compound	symmetry	system	functional	remark	result
InGaZnO4	P2/m	(F_O–N_O) defect complex, Ga and Zn ordered in rows, charge +1, spin 1/2, on the O site with 2 Ga and 2 Zn at a mean 2.03 Å and the O site with 3 In and 1 Zn at a mean 2.12 Å, about Cs symmetry, nucleus: F with 1 Zn at 2.20 Å and 3 In at 2.29 to 2.30 Å, part of the defect, 2.86 Å from the atom with the most spin	HSE	-	N↑ − N↓ in the atom's Voronoi cell 0.007 electrons; spin-up minus spin-down p occupation in the atom's PAW sphere 0.005 electrons
non-crystalline Ta2O5 with 4.7 surface OH groups per square nanometer	-	reaction Hf(OiPr)4 → Hf(OiPr)3* + OiPr* (Hf(OiPr)4 = tetraisopropoxohafnium), supercell area of 1.27 nm²	r2SCAN+rVV10	one patch of a glass that a learned potential made; the slab has a lower form	length of the new Hf-O bond in the product 2.23 Å; length of the new O-Ta bond in the product 1.87 Å
the reaction CCHCHC* → CHCHC* + C* on Ru(10-11)	-	-	rev-vdW-DF2	-	C–C separation in the transition state of the bond undergoing scission 2.07 Å; transition-state imaginary-mode wavenumber with immobile slab atoms, sign dropped 503 1/cm; net charge on the adsorbate at the saddle point (Bader partitioning) -1.25 e; ZPE difference between transition state and initial state -0.07 eV
surface reaction CH2OH_ads → CH2_ads + OH_ads over Cu(111)	-	-	rev-vdW-DF2	-	TS C···O distance (bond cleavage) 2.02 Å; transition-state imaginary-mode wavenumber with immobile slab atoms, sign dropped 373 1/cm; net charge on the adsorbate at the saddle point (Bader partitioning) -0.62 e; ZPE difference between transition state and initial state -0.12 eV
O vacancy filled by one H in amorphous In-Ga-Zn oxide, In:Ga:Zn atomic ratio 1:1:2	-	-	r²SCAN	a learned potential made the glass; not checked against measurements	SD over sites of the vacancy-filling reaction energy per H atom, H2 gas as source, charge 0 before and +1 after filling, E_F = E_CBM 0.33 eV; SD over sites of the vacancy-filling reaction energy per H atom, H2 gas as source, charge +2 before and +1 after filling, E_F = E_CBM 0.46 eV
POF3* → PF2O* + F* on Rh(211)	-	-	optB88-vdW//rev-vdW-DF2	the same calculation in rev-vdW-DF2 missed its lab check	reaction barrier measured from the adsorbed reactant 0.16 eV; apparent activation barrier, referenced to the gas-phase reactant -0.73 eV
gas-phase electron-impact dissociative ionization SiCl2BrI + e⁻ → Br⁺ + SiCl2I + 2e⁻	-	-	B2GP-PLYP-D3(BJ)//ωB97X-D3(BJ)	not checked against measurements	reaction threshold energy from thermochemistry at 0 K 15.42 eV
antipolar orthorhombic (Pbca) ZrO2 with Sc on 6.25% of the cation sites and compensating vacancies on 1.56% of the O sites	-	clamped to the polar phase's (001) plane at -2% biaxial strain, in its own lowest orientation, one quasi-random Zr30Sc2O63 cell	r2SCAN+rVV10	-	effective number of nearest neighbors of Sc 6.3; mean bond distance of Sc to its bonded neighbours 2.143 Å; effective number of nearest neighbors of Zr 6.7; mean bond distance of Zr to its bonded neighbours 2.145 Å; effective number of nearest neighbors of O 3.4; mean bond distance of O to its bonded neighbours 2.143 Å
anatase TiO2	-	Sn_Ti, atoms exchanged with reservoirs of the pure elements	HSE	a hybrid suits this metal reservoir poorly; not checked against measurements	defect formation enthalpy with the Fermi energy at midgap 5.06 eV; q minimizing the formation energy E_f(q) at E_F = E_g/2 above the VBM 0.00 e; formation energy at the VBM for charge state +2 3.56 eV; formation energy at the VBM for charge state 0 5.06 eV
bixbyite In2O3	Ia-3	Si on In's site next to interstitial O, charge 0, spin 1/2, on the In site with 6 O at a mean 2.19 Å, about C1 symmetry, nucleus: In with 6 O at 2.07 to 2.28 Å, 2.07 Å from the atom with the most spin	HSE	this charge is never the stable one; the isotropic part lacks core polarization	¹¹⁵In isotropic hyperfine constant -101 MHz; ¹¹⁵In anisotropic HF coupling A_aniso (A∥ = A_iso + 2A_aniso) -2.47 MHz
HfBeSi	P63/mmc	r2SCAN structure	r2SCAN+SOC + Boltzmann transport with a constant mean free path	not checked against measurements	transverse orbital magnetoresistance ratio averaged over three axes for field times mean free path of 100 T nm 6.8 %; transverse orbital magnetoresistance ratio averaged over three axes for field times mean free path of 1000 T nm 160 %; longitudinal orbital MR ratio [ρ(B) − ρ(0)]/ρ(0) at Bℓ = 100 T nm, three-axis mean 3.3 %; longitudinal orbital MR ratio [ρ(B) − ρ(0)]/ρ(0) at Bℓ = 1000 T nm, three-axis mean 41 %
La3TlC	Pm-3m	r²SCAN geometry	HSE	-	ballistic conductance per unit area across the (001) plane 0.153 ×10¹⁵ S/m²; ballistic conductance per unit area across the (110) plane 0.152 ×10¹⁵ S/m²; ballistic conductance per unit area across the (111) plane 0.153 ×10¹⁵ S/m²